Simulation summary

When lutetium on the strontium site (LuSr) (site 2 of 2) in GeS4Sr2 in P21/m (site fraction 1/8) is calculated with PBEsol, the unit-cell edge length a is 6.620 Å, the b-axis length is 6.537 Å, the unit cell dimension c is 8.099 Å, the average nearest-neighbor distance at the 6-coordinate dopant site is 2.843 Å and the ΔV/V (per-atom volumes) is -2.526 %. When HgK2SeTe in P21/m is calculated with HSE06, the unit-cell edge length a is 8.512 Å, the b-axis length is 4.567 Å, the unit cell dimension c is 10.43 Å, the crystal density is 4.172 g cm⁻³, the mean nearest-neighbour distance is 2.865 Å and the conventional unit cell angle β is 107.6 deg. When Al2BiO6Ti in R3 is calculated with r2SCAN, the unit-cell edge length a is 5.189 Å and the unit cell dimension c is 13.28 Å. When Sb substituting for Sn (next to 2 Bi, 6 Sc and 4 Sn) in Sc2Sn3Bi in I41/amd (1 in 12) is calculated with r2SCAN, the unit-cell edge length a is 4.300 Å, the unit cell dimension c is 32.12 Å, the average nearest-neighbor distance at the 12-coordinate dopant site is 3.340 Å and the ΔV/V (per-atom volumes) is 0.213 %. When sodium on the potassium site (NaK) in BKS2 in R-3c (site fraction 1/6) is calculated with HSE06, the unit-cell edge length a is 15.74 Å, the unit cell dimension c is 8.423 Å, the average nearest-neighbor distance at the 9-coordinate dopant site is 3.291 Å and the ΔV/V (per-atom volumes) is -2.885 %. When ε-Al8Fe5 is calculated with PBEsol, the unit-cell edge length a is 8.725 Å. Experimentally, CdCu2GeTe4 (I-42m) has a = 6.121, c = 11.913 Å (stannite, 300 K). We ran r2SCAN on CdCu2GeTe4 in I-42m and found that its unit-cell edge length a is 6.187 Å and its unit cell dimension c is 11.98 Å. We ran r2SCAN on copper on the zinc site (CuZn) (site 2 of 2) in BiPd12Zn3 in P4/mmm (site fraction 1/6) and found that its unit-cell edge length a is 3.992 Å, its unit cell dimension c is 15.21 Å, its average nearest-neighbor distance at the 12-coordinate dopant site is 2.747 Å and its ΔV/V (per-atom volumes) is -0.314 %. We ran r2SCAN on Cu substituting for Co in ZrCoZn4 in Pmma (25% Cu) and found that its unit-cell edge length a is 6.666 Å, its b-axis length is 4.072 Å, its unit cell dimension c is 6.584 Å, its average nearest-neighbor distance at the 7-coordinate dopant site is 2.458 Å and its ΔV/V (per-atom volumes) is 0.525 %. When vanadium on the titanium site in O4TiZn2 in P4322 (site fraction 1/4) is calculated with r2SCAN, the unit-cell edge length a is 5.993 Å, the unit cell dimension c is 8.354 Å, the average nearest-neighbor distance at the 6-coordinate dopant site is 1.946 Å and the ΔV/V (per-atom volumes) is -0.537 %. We ran r2SCAN on Ba2BrC2 in C2/c and found that its unit-cell edge length a is 15.95 Å, its b-axis length is 4.633 Å, its unit cell dimension c is 7.759 Å, its crystal density is 4.481 g cm⁻³, its mean nearest-neighbour distance is 2.300 Å and its conventional unit cell angle β is 101.8 deg. We ran r2SCAN on AlHfPd6 in P4/mmm and found that its unit-cell edge length a is 3.946 Å and its unit cell dimension c is 7.786 Å. When Ga8Ru3Y3 in C2/m is calculated with r2SCAN, the unit-cell edge length a is 13.17 Å, the b-axis length is 9.675 Å and the unit cell dimension c is 4.166 Å. We ran r2SCAN on CaNa3S4Y in P-43m and found that its unit-cell edge length a is 6.255 Å, its crystal density is 2.213 g cm⁻³, its mean nearest-neighbour distance is 2.698 Å and its average distance between Na and its 4 nearest neighbours is 2.720 Å. We ran r²SCAN+rVV10 on MoS2Se2Sn in P1 and found that its unit-cell edge length a is 3.396 Å, its b-axis length is 6.474 Å and its unit cell dimension c is 12.62 Å. When CaLa4Se5 in I4/m is calculated with r2SCAN, the unit-cell edge length a is 9.599 Å and the unit cell dimension c is 6.082 Å.